Calculated properties

[r²SCAN+U] MnVAsO6 (P-31c): occupation n_3d per Mn atom = 5.1, barycentre of the filled part of the Mn 3d band referenced to the valence band edge E_v = -2.56 eV, occupation n_3d per V atom = 2.8, barycentre of the filled part of the V 3d band referenced to the valence band edge E_v = -4.65 eV, occupation n_4s per As atom = 0.6, barycentre of the filled part of the As 4s band referenced to the valence band edge E_v = -10.33 eV
[DFT (r2SCAN)] Hf2Nd2O5S2 (I4/mmm): occupation n_5d per Nd atom = 1.5, barycentre of the filled part of the Nd 5d band referenced to the valence band edge E_v = -3.19 eV, occupation n_5d per Hf atom = 1.7, barycentre of the filled part of the Hf 5d band referenced to the valence band edge E_v = -4.32 eV, occupation n_2p per O atom = 4.9, barycentre of the filled part of the O 2p band referenced to the valence band edge E_v = -3.51 eV